bare Cu(111) versus amorphous HfO2 with 6.7 OH per nm², initial uptake of dichlorobis(cyclopentadienyl)hafnium after the inhibitor (dimethylamino)trimethylsilane (100 Pa; a layer with a one-molecule gap in each cell wherever it stays), precursor at 10 Pa by transition-state theory on rev-vdW-DF2//r²SCAN+rVV10 (no better than guessing on published processes) (remark: this method missed its lab check on sticking probabilities; first steps on ideal surfaces, not a film's selectivity; one patch of a glass that a learned potential made; the limits are for a further step that takes 1 s or no time; this approach missed its lab check on selectivity; uptake on Cu(111) may be too high; uptake on HfO2 is rough) → lower limit of log10 of the uptake rate on Cu(111) over that on HfO2 (150 °C) 2.5, lower limit of log10 of the uptake rate on Cu(111) over that on HfO2 (250 °C) 0.4, upper limit of log10 of the uptake rate on Cu(111) over that on HfO2 (150 °C) 9.4, upper limit of log10 of the uptake rate on Cu(111) over that on HfO2 (250 °C) 7.5